[r2SCAN+rVV10] Au₄MnTe₄ (I-42m): enthalpy of formation = -0.08 eV per atom
[DFT-PBEsol] CV2 (Pbcn), at 10 GPa (remark: doubtful: two programs disagree under PBEsol): reflectance at 589 nm = 58.34 %, index of refraction n for 589 nm light = 3.737, extinction coefficient at 589 nm = 3.666